Computed values

Zn$_2$MgAs$_2$ (#164); DD-RSH-CAM+SOC; calculated band gap: 0.59 eV
Ba$_2$Li$_2$PAs (#187); HSE06; calculated band gap: 1.61 eV